LaRh<sub>2</sub> (space group P6<sub>3</sub>/mmc, No. 194), (10-10) surface, 4.6 Å film / rev-vdW-DF2 (remark: doubtful: it includes the strain energy of another functional's geometry) / E<sub>surf</sub> 1.57 J/m²
AsGaInN (space group P3m1, No. 156), (11-20) surface, 5.6 Å film / SevenNet-0 (machine-learned potential) / E<sub>surf</sub> 0.42 J/m²
ordered Sn<sub>0.5</sub>Ge<sub>0.5</sub>Se<sub>0.5</sub>Te<sub>0.5</sub> (space group R3m, No. 160), (010) surface, 6.3 Å film / PET-MAD-S 1.6 (machine-learned potential) / E<sub>surf</sub> 0.42 J/m²
Ti4CoGe3 (space group I4/mcm), (101) surface, 4.4 Å film / DFT-r2SCAN / E<sub>surf</sub> 1.73 J/m²
ordered Mg<sub>0.5</sub>Zn<sub>0.5</sub>Se<sub>0.75</sub>Te<sub>0.25</sub> (space group Cm, No. 8), (010) surface, 8.3 Å film / HISS (remark: doubtful: it includes the strain energy of another functional's geometry) / E<sub>surf</sub> 0.41 J/m²
Al<sub>2</sub>Co<sub>2</sub>Ni<sub>3</sub> (space group C2/m, No. 12), (100) surface, 11.2 Å film / PET-OMat-S (machine-learned potential) / E<sub>surf</sub> 2.31 J/m²
MgPd2 (space group Pnma), (010) surface, 8.2 Å film / DFT (LDA) (remark: doubtful: it includes the strain energy of another functional's geometry) / E<sub>surf</sub> 1.75 J/m²
ordered SrMg<sub>0.5</sub>Zn<sub>0.5</sub> (space group R3m, No. 160), (11-20) surface, 7.1 Å film / r²SCAN+SOC (remark: doubtful: it includes the strain energy of another functional's geometry) / E<sub>surf</sub> 0.53 J/m²
AuSn<sub>2</sub> (space group C2/c, No. 15), (001) surface, 4.3 Å film / DFT-PBEsol / E<sub>surf</sub> 0.65 J/m²
BaGa<sub>2</sub>Ge<sub>2</sub> (space group I4/mmm, No. 139), (100) surface, 13.4 Å film / r²SCAN+D3(BJ)-ATM / E<sub>surf</sub> 0.63 J/m²
AsTe<sub>3</sub>Y<sub>4</sub> (space group I4/mmm, No. 139), (100) surface, 15.0 Å film / PET-OMat-S (machine-learned potential) / E<sub>surf</sub> 0.32 J/m²
K2NiF4-type Ba<sub>2</sub>O<sub>4</sub>Zr, (100) surface, 8.3 Å film / DFT-PBEsol / E<sub>surf</sub> 0.86 J/m²
BaCl<sub>2</sub>O<sub>6</sub> (space group Fdd2, No. 43), (010) surface, 13.3 Å film / SCAN+rVV10 (remark: doubtful: it includes the strain energy of another functional's geometry) / E<sub>surf</sub> 0.31 J/m²
Fe<sub>2</sub>GaMn (space group Fm-3m, No. 225), (110) surface, 4.0 Å film / PBEsol+SOC (remark: not the ground state) / E<sub>surf</sub> 2.46 J/m²
Co<sub>7</sub>Ti<sub>6</sub> (space group R-3m, No. 166), (10-11) surface, 12.1 Å film / DFT-r2SCAN (remark: doubtful) / E<sub>surf</sub> 2.54 J/m²
AuCaSnY (space group F-43m, No. 216), (110) surface, 12.9 Å film / r²SCAN+SOC (remark: doubtful: it includes the strain energy of another functional's geometry) / E<sub>surf</sub> 0.72 J/m²